Crystal & Space group & Theory & Elastic constant C44 [GPa] & Hill-averaged Poisson ratio & Longitudinal acoustic velocity (polycrystalline average) [km/s] & Transverse sound velocity vt of the polycrystalline aggregate [km/s] & θD from the mean sound velocity [K] \\
\hline
Ru3Mo3Al2 & R32 & PET-OMAD-S (machine-learned potential) & 112.6 & 0.318 & 6.220 & 3.212 & 441.0 \\